r²SCAN predicts that the complex formed by an aluminum substitutional on gallium and a gallium self-interstitial in β-gallia (C2/m, monoclinic) (charge +1, on the Ga site with 4 O at 1.84 to 1.87 Å) (remark: such values missed their lab check, which had only other elements) has an initial-state Ga 2p core-level shift ΔEB with respect to the perfect crystal for the atom at 1.3 Å from the defect centre of 0.33 eV, an initial-state Ga 2p core-level shift (CLS) in binding energy vs. pristine bulk, mean over 2 atoms 3.2 Å from the defect centre of 0.32 eV, a Ga 2p binding energy shift from the defect-free crystal in the initial-state approximation, for one atom 3.3 Å from the defect centre (lower value of 2 site types at this distance) of 0.35 eV, an initial-state ΔEB(Ga 2p) w.r.t. perfect crystal (avg. of 2 atoms at r = 3.3 Å from defect center, higher-valued of 2 site types at this r) of 0.57 eV, an initial-state Ga 2p core-level shift (CLS) in binding energy vs. pristine bulk, mean over 2 atoms 3.8 Å from the defect centre of 0.32 eV and an initial-state Ga 2p core-level shift ΔEB with respect to the perfect crystal for the atom at 4.2 Å from the defect centre of 0.17 eV.
r²SCAN predicts that the complex formed by an arsenic-on-gallium antisite and a vacancy on the gallium sublattice in gallium(III) arsenide (charge -1) (remark: such values missed their lab check, which had only other elements; one k-point can split like atoms by about 0.3 eV) has an initial-state Ga 2p core-level shift (CLS) in binding energy vs. pristine bulk, mean over 2 atoms 3.3 Å from the defect centre of -0.20 eV, an initial-state Ga 2p core-level shift (CLS) in binding energy vs. pristine bulk, mean over 2 atoms 3.4 Å from the defect centre of -0.27 eV, an initial-state Ga 2p core-level shift (CLS) in binding energy vs. pristine bulk, mean over 2 atoms 4.4 Å from the defect centre of -0.45 eV, an initial-state Ga 2p core-level shift (CLS) in binding energy vs. pristine bulk, mean over 2 atoms 5.2 Å from the defect centre of -0.48 eV and an initial-state Ga 2p core-level shift ΔEB with respect to the perfect crystal for the atom at 5.8 Å from the defect centre of -0.32 eV.
r²SCAN gives Si on Ga's site next to Zn on Ga's site in InGaZnO4 (P2/m) (Ga and Zn ordered in rows, charge 0) (remark: such values missed their lab check, which had only other elements) an initial-state Ga 2p core-level shift ΔEB with respect to the perfect crystal for the atom at 4.9 Å from the defect centre of 0.27 eV.
r²SCAN predicts that Ge on Ga's site next to interstitial F in wurtzite GaN (P63mc) (charge 0) (remark: such values missed their lab check, which had only other elements) has an initial-state Ga 2p core-level shift (CLS) in binding energy vs. pristine bulk, mean over 2 atoms 2.5 Å from the defect centre of -0.04 eV, an initial-state Ga 2p core-level shift (CLS) in binding energy vs. pristine bulk, mean over 2 atoms 2.7 Å from the defect centre of 0.14 eV, an initial-state Ga 2p core-level shift (CLS) in binding energy vs. pristine bulk, mean over 2 atoms 3.4 Å from the defect centre of 0.04 eV, an initial-state Ga 2p core-level shift ΔEB with respect to the perfect crystal for the atom at 3.5 Å from the defect centre of -0.03 eV, an initial-state Ga 2p core-level shift ΔEB with respect to the perfect crystal for the atom at 4.0 Å from the defect centre of 0.16 eV and an initial-state Ga 2p core-level shift (CLS) in binding energy vs. pristine bulk, mean over 2 atoms 4.8 Å from the defect centre of -0.21 eV.